DFT results

We ran WC on strontium hafnium oxide (space group Cmcm) (remark: doubtful: it includes the strain energy of another functional's geometry) and found that its energy relative to the Pnma structure is 6.07 meV/atom. When Lu$_2$ZrN$_2$S$_2$ (space group P$\bar{6}$m2) is calculated with GGA-PBE (remark: doubtful), the energy of formation is -1.48 eV per atom.